At the PBE+D3 level, cubic K3Bi (remark: doubtful: the gap is so narrow that the bands may be inverted) shows a hole effective mass (harmonic mean over directions) of 0.157 m₀.

According to RPBE, ordered In0.5Al0.5P0.5As0.5 (Pmm2) (-1% isotropic strain within the (001) plane) has a hole effective mass (harmonic mean over directions) of 0.170 m₀, an E_strain of 1.532 meV atom⁻¹ and an average in-plane stress (tensile positive) of -0.967 GPa.

According to rSCAN, HfSiC2 (R3m) (+2% axial strain along [0001] at fixed cross-section) (remark: doubtful) has a hole effective mass (harmonic mean over directions) of 1.143 m₀.

At the PBE+D3 level, tetragonal LiInO2 (-1% isotropic strain within the (001) plane) shows a hole effective mass (harmonic mean over directions) of 1.305 m₀, an E_strain of 1.622 meV atom⁻¹ and an average in-plane stress (tensile positive) of -2.192 GPa.

At the SCAN level, cubic perovskite CsCaBr3 (Pm-3m) shows a hole effective mass (harmonic mean over directions) of 1.378 m₀.

According to PBE+D4, CdZn2SSe2 (I-4m2) (in the MgZn2SSe2 lattice) has a hole effective mass (harmonic mean over directions) of 0.248 m₀.

According to PBEsol, zinc-blende SiC (under uniaxial strain of -1% in the [110] direction) has a hole effective mass (harmonic mean over directions) of 0.497 m₀, an E_strain of 1.726 meV atom⁻¹ and an axial stress under uniaxial loading (tensile positive) of -4.665 GPa. When unstrained SiC (3C, F-43m) is measured, the hole mass is 0.45 m_e.

According to PBEsol, AlSb (F-43m) has a hole effective mass (harmonic mean over directions) of 0.173 m₀, a Voigt–Reuss–Hill shear modulus of 28.78 GPa, a VRH Young's modulus of 73.30 GPa, an elastic constant C11 of 80.53 GPa, an elastic constant C12 of 40.60 GPa and an elastic constant C44 of 36.78 GPa. In the lab, AlSb (F-43m) shows a hole mass of 0.4 m_e (zincblende, 300 K), a shear modulus of 31.1 GPa (zincblende, isotropic polycrystal average), a Young's modulus of 79.4 GPa (zincblende, isotropic polycrystal average), a C11 of 89.39 GPa (sphalerite, 300 K, ultrasonic wave propagation), a C12 of 44.27 GPa (single crystal, 300 K) and a C44 of 41.6 GPa (cubic ZnS structure).

According to PBEsol, cristobalite-type BPO4 (remark: doubtful) has a hole effective mass (harmonic mean over directions) of 3.679 m₀.

According to SCC-DFTB (tight binding), C (Fd-3m) (-1.6% biaxial strain in the (001) plane) has a hole effective mass (harmonic mean over directions) of 0.427 m₀, an E_strain of 12.17 meV atom⁻¹ and an average in-plane stress (tensile positive) of -22.32 GPa. Measurements on C (diamond, Fd-3m) find a hole mass of 1.1 m_e (single crystal, 1e+16 carriers per cm³, 300 K, type IIb, p-type, optical).

At the PBE level, wurtzite ZnO (P63mc) (+3.6% biaxial strain in the (0001) plane) shows a hole effective mass (harmonic mean over directions) of 0.417 m₀. As measured, unstrained ZnO (wurtzite, P63mc) has a hole mass of 0.59 m_e (single value).

According to PBEsol, TiSiC2 (P3m1) (under uniaxial strain of -2% in the [0001] direction) has a hole effective mass (harmonic mean over directions) of 0.323 m₀, an E_strain of 1.564 meV atom⁻¹ and an axial stress under uniaxial loading (tensile positive) of -2.003 GPa.

According to BLYP, c-BN has a hole effective mass (harmonic mean over directions) of 0.541 m₀.

At the PBEsol level, AlB2N3 (I-4m2) (remark: doubtful) shows a hole effective mass (harmonic mean over directions) of 0.783 m₀.

At the PBE+D4 level, HgZn2SSe2 (I-4m2) shows a hole effective mass (harmonic mean over directions) of 0.127 m₀.

At the LAK level, CuAu-ordered Ga0.5Al0.5N (+2.4% (001) biaxial strain, out-of-plane dimension fixed) shows a hole effective mass (harmonic mean over directions) of 0.555 m₀, an E_strain of 14.95 meV atom⁻¹ and an average in-plane stress (tensile positive) of 9.685 GPa.

At the TPSS level, CaF2 (Fm-3m) (-1% isotropic strain within the (001) plane) shows a hole effective mass (harmonic mean over directions) of 1.918 m₀.

According to WC, cubic BAs (F-43m) (+1.2% isotropic strain within the (111) plane) has a hole effective mass (harmonic mean over directions) of 0.231 m₀.

According to PBE, wurtzite CdSe (P6_3mc) has a hole effective mass (harmonic mean over directions) of 0.171 m₀. As measured, CdSe (P63mc) has a hole mass of 0.6 m_e (density-of-states).

At the r2SCAN level, ordered K0.25Na0.75I (Pm-3m) shows a hole effective mass (harmonic mean over directions) of 0.857 m₀.

At the LDA level, KYS2 (R-3m) shows a hole effective mass (harmonic mean over directions) of 0.510 m₀.

According to PBEsol, SrMg2N2 (P-3m1) has a hole effective mass (harmonic mean over directions) of 0.479 m₀, a Voigt–Reuss–Hill shear modulus of 74.10 GPa, a VRH Young's modulus of 178.1 GPa, an elastic constant C11 of 195.1 GPa and an elastic constant C12 of 52.82 GPa.

According to PW91, YGaN2 (P-4m2) has a hole effective mass (harmonic mean over directions) of 1.493 m₀, a Voigt–Reuss–Hill shear modulus of 36.35 GPa, a VRH Young's modulus of 99.24 GPa, an elastic constant C11 of 201.8 GPa and an elastic constant C12 of 61.30 GPa.

According to PBEsol, dolomite CaMgC2O6 (R-3) (-1% biaxial strain in the (0001) plane) (remark: doubtful) has a hole effective mass (harmonic mean over directions) of 3.901 m₀.